Calculated properties

Within r2SCAN+rVV10//rev-vdW-DF2, surface-bound AlCl on the (110) facet of tungsten (simulation cell of 1.14 nm² in the surface plane) (remark: not checked against measurements; a forced packing, past saturation) is found to have a mean adsorption energy per adsorbate (negative if bound) (13.2 per nm²) of -2.90 eV.
Within rev-vdW-DF2, surface-bound CO on the (321) facet of molybdenum (simulation cell of 1.11 nm² in the surface plane) is found to have a mean adsorption energy per adsorbate (negative if bound) (0.9 per nm²) of -2.23 eV, a mean adsorption energy per adsorbate (negative if bound) (5.4 per nm²) of -2.19 eV, a mean adsorption energy per adsorbate (negative if bound) (7.2 per nm²) of -2.05 eV, a mean adsorption energy per adsorbate (negative if bound) (9.0 per nm²) of -1.96 eV, a mean adsorption energy per adsorbate (negative if bound) (10.8 per nm²) of -1.86 eV and a mean adsorption energy per adsorbate (negative if bound) (14.4 per nm²) of -1.66 eV.
PF₃ overlayer on NiAl(110) with both Al and Ni exposed (simulation cell of 0.94 nm² in the surface plane) was studied in r2SCAN+rVV10//rev-vdW-DF2 (remark: not checked against measurements), where its mean adsorption energy per adsorbate (negative if bound) (1.1 per nm²) equals -1.39 eV, its mean adsorption energy per adsorbate (negative if bound) (2.1 per nm²) equals -1.40 eV, its mean adsorption energy per adsorbate (negative if bound) (3.2 per nm²) equals -1.41 eV, its mean adsorption energy per adsorbate (negative if bound) (4.3 per nm²) equals -1.41 eV and its mean adsorption energy per adsorbate (negative if bound) (5.3 per nm²) equals -1.21 eV.
CO/δ-Ni₂Si(100), Ni-terminated surface (lattice constants c > a > b) (simulation cell of 1.05 nm² in the surface plane) was studied in r2SCAN+rVV10//rev-vdW-DF2 (remark: not checked against measurements; the surface itself rearranges; a forced packing, past saturation), where its mean adsorption energy per adsorbate (negative if bound) (13.4 per nm²) equals -1.01 eV and its mean adsorption energy per adsorbate (negative if bound) (14.3 per nm²) equals -0.91 eV.
Within RPBE//rev-vdW-DF2, surface-bound C₆H₆ on the (0001) facet of ruthenium (simulation cell of 1.02 nm² in the surface plane) (remark: not checked against measurements; a forced packing, past saturation) is found to have a mean adsorption energy per adsorbate (negative if bound) (3.9 per nm²) of 1.98 eV.
an adlayer of CH3 on Mo/N-terminated β-Mo2N(001) (1.08 nm² cell) was studied in rev-vdW-DF2 (remark: not checked against measurements; the surface itself rearranges), where its mean adsorption energy per adsorbate (negative if bound) (13.0 per nm²) equals -1.26 eV.
Within optB88-vdW//rev-vdW-DF2, NO-covered Si-terminated tetragonal WSi₂(112) (simulation cell of 1.24 nm² in the surface plane) (remark: not checked against measurements; the surface itself rearranges; lies above a mixture of thinner and denser layers in rev-vdW-DF2) is found to have a mean adsorption energy per adsorbate (negative if bound) (8.0 per nm²) of -2.46 eV.
a layer of adsorbed C₆H₆ on silicon-terminated Mo₅Si₃ (110) (simulation cell of 1.01 nm² in the surface plane) was studied in optB88-vdW//rev-vdW-DF2 (remark: not checked against measurements), where its mean adsorption energy per adsorbate (negative if bound) (1.0 per nm²) equals -0.60 eV, its mean adsorption energy per adsorbate (negative if bound) (2.0 per nm²) equals -0.52 eV, its mean adsorption energy per adsorbate (negative if bound) (3.0 per nm²) equals -0.59 eV and its mean adsorption energy per adsorbate (negative if bound) (4.0 per nm²) equals -0.60 eV.
Within rev-vdW-DF2, surface-bound CO on the (111) facet of rhodium (simulation cell of 1.01 nm² in the surface plane) is found to have a mean adsorption energy per adsorbate (negative if bound) (1.0 per nm²) of -2.10 eV, a mean adsorption energy per adsorbate (negative if bound) (4.0 per nm²) of -2.07 eV, a mean adsorption energy per adsorbate (negative if bound) (6.0 per nm²) of -2.04 eV, a mean adsorption energy per adsorbate (negative if bound) (7.9 per nm²) of -2.01 eV, a mean adsorption energy per adsorbate (negative if bound) (9.9 per nm²) of -1.93 eV and a mean adsorption energy per adsorbate (negative if bound) (11.9 per nm²) of -1.88 eV.
Within r2SCAN+rVV10//rev-vdW-DF2, the NH₃ adlayer on the Mo/Si-terminated (110) surface of tetragonal MoSi₂ (simulation cell of 1.25 nm² in the surface plane) (remark: not checked against measurements) is found to have a mean adsorption energy per adsorbate (negative if bound) (0.8 per nm²) of -1.26 eV and a mean adsorption energy per adsorbate (negative if bound) (3.2 per nm²) of -1.09 eV.
Within r2SCAN+rVV10//rev-vdW-DF2, an adsorbed NH₃ layer on Sc/Si-terminated ScSi(010) (lattice constants c < a < b) (simulation cell of 1.16 nm² in the surface plane) (remark: not checked against measurements) is found to have a mean adsorption energy per adsorbate (negative if bound) (0.9 per nm²) of -1.09 eV and a mean adsorption energy per adsorbate (negative if bound) (3.4 per nm²) of -1.03 eV.
Within r2SCAN+rVV10//rev-vdW-DF2, an adlayer of CH₃ on Al-terminated γ-TiAl(110) (simulation cell of 1.37 nm² in the surface plane) (remark: not checked against measurements; the surface itself rearranges; at best metastable in rev-vdW-DF2; lies above a mixture of thinner and denser layers in rev-vdW-DF2; may be far too high, as forms that rebuild the surface were set aside; the slab's lower magnetic state isn't used) is found to have a mean adsorption energy per adsorbate (negative if bound) (13.9 per nm²) of -1.32 eV.
CO-covered Ru/Si-terminated RuSi(110) in the CsCl structure (simulation cell of 0.97 nm² in the surface plane) was studied in optB88-vdW//rev-vdW-DF2 (remark: not checked against measurements), where its mean adsorption energy per adsorbate (negative if bound) (1.0 per nm²) equals -1.72 eV, its mean adsorption energy per adsorbate (negative if bound) (4.1 per nm²) equals -1.67 eV, its mean adsorption energy per adsorbate (negative if bound) (6.2 per nm²) equals -1.60 eV, its mean adsorption energy per adsorbate (negative if bound) (8.2 per nm²) equals -1.52 eV, its mean adsorption energy per adsorbate (negative if bound) (9.3 per nm²) equals -1.37 eV and its mean adsorption energy per adsorbate (negative if bound) (10.3 per nm²) equals -1.23 eV.
Within r2SCAN+rVV10//rev-vdW-DF2, AlF overlayer on RhAl(110) with both Al and Rh exposed (simulation cell of 1.01 nm² in the surface plane) (remark: not checked against measurements; the surface itself rearranges; at best metastable in rev-vdW-DF2) is found to have a mean adsorption energy per adsorbate (negative if bound) (13.8 per nm²) of -2.71 eV.
the NO/ZrSi₂(021) adlayer (Si-terminated substrate, axes c < a < b) (simulation cell of 0.92 nm² in the surface plane) was studied in optB88-vdW//rev-vdW-DF2 (remark: not checked against measurements; lies above a mixture of thinner and denser layers in rev-vdW-DF2), where its mean adsorption energy per adsorbate (negative if bound) (3.3 per nm²) equals -2.68 eV.
the Si/Ti-terminated (131) surface of C54-type TiSi₂ with an adsorbed CH₃ layer (lattice constants a < b < c) (simulation cell of 1.11 nm² in the surface plane) was studied in RPBE//rev-vdW-DF2 (remark: not checked against measurements; the surface itself rearranges; at best metastable in rev-vdW-DF2), where its mean adsorption energy per adsorbate (negative if bound) (11.8 per nm²) equals -0.94 eV.